Computed values

When RhPt2AlGa (Cmmm) is calculated with r2SCAN, the density of states N(E) averaged over approximately E_F ± 0.2 eV is 0.228 states/eV per atom.
We ran r2SCAN on Ba3Co2O6 (I4/mmm) and found that its heat of formation is -2.17 eV atom⁻¹.
We ran PBEsol on Cd2HgS3 (P3m1) and found that its K_0 is 61 GPa.
We ran PBEsol on LaCoSn (P4/nmm) and found that its lowest zone-center optical phonon frequency (negative if imaginary) is 58.45 cm^-1.
We ran TPSS on Ga8P7Sb (I-42m) (-1.6% (001) biaxial strain) and found that its orientationally averaged effective hole mass (harmonic average) is 0.206 m_e.
We ran HSE06 on K2AgRhCl6 (Fm-3m) and found that its theoretical minimum direct band gap is 2.353 eV and its orientationally averaged effective hole mass (harmonic average) is 2.540 m_e.
When Y3Ni2MnAl3 (P-62m) (-2.25% (0001) biaxial strain) is calculated with r2SCAN, the net spin moment is 0.37 μB/atom.
When NbWMn4 (P-3m1) is calculated with r2SCAN, the K_0 is 292 GPa.
We ran PBEsol on AgZn5 (I4/mcm) and found that its lowest zone-center optical phonon frequency (negative if imaginary) is -37.04 cm^-1.
We ran HSE06 on Ba4Hf3O10 (I4/mmm) and found that its atomic volume is 15.3 A^3/atom.
When ScPt2Al (Fm-3m) is calculated with HSE12s, the density of states N(E) averaged over approximately E_F ± 0.2 eV is 0.335 states/eV per atom and the average Fermi velocity is 9.345 10⁵ m/s.
When MgCd2SnO4 (Imm2) is calculated with r²SCAN+rVV10 (remark: doubtful: the gap is so narrow that the bands may be crossed or inverted), the theoretical minimum direct band gap is 1.505 eV.
When In3Al2AsSb4 (Imm2) is calculated with mTASK, the electron band mass is 0.08 m_e.
We ran MACE-MPA-0 (machine-learned potential) on NaLaZr2O6 (Pmn2_1) and found that its lowest zone-center optical phonon frequency (negative if imaginary) is 84.94 cm^-1.
We ran rVV10 on Ga2B4N5P (P3m1) (fixed Al2B4N5P cell) (remark: doubtful) and found that its density of states N(E) averaged over approximately E_F ± 0.4 eV is 0.201 states/eV per atom.
When CrFeIr2 (Pmmm) (+3% equibiaxial strain in (001), other strain components zero) is calculated with TM (remark: doubtful), the net spin moment is 0.38 μB/atom.
When Hg3Zn3SSe5 (P3m1) is calculated with PBEsol, the atomic volume is 25.0 A^3/atom.
When Hg2Mg3Te5 (R3m) is calculated with r2SCAN, the heat of formation is -0.70 eV atom⁻¹.
We ran HSE06@PBE on SnSi3O8 (C2) (+1.5% (001) biaxial strain) and found that its theoretical minimum direct band gap is 5.447 eV.
We ran PBEsol on KNaCdSnS4 (I-4) (ordered I-4 structure with 100% unlike-atom pairs) and found that its atomic volume is 26.2 A^3/atom.
When Co3Cu2AgSb6 (R-3) is calculated with HSE06 (remark: doubtful: it includes the strain energy of another functional's geometry), the heat of formation is 0.04 eV atom⁻¹.
We ran PBEsol+DMFT on Y2Ru6Al3B (P-6m2) and found that its maximum long-time d-shell magnetic moment in the paramagnetic phase is 0.224 μB, its largest unscreened (instantaneous) d-shell local moment is 1.500 μB and its mass enhancement factor is 1.278.
We ran vdW-DF-cx on Hf2Ti2MoIr3 (I-4m2) (remark: doubtful: it includes the strain energy of another functional's geometry) and found that its heat of formation is -0.79 eV atom⁻¹.
We ran r2SCAN on Ti10TaNb (C2/m) (+1.2% (001) biaxial strain) and found that its longest Ta–neighbour distance in the first coordination sphere is 2.926 Å and its strain component in the direction normal to (001) is -2.034 %.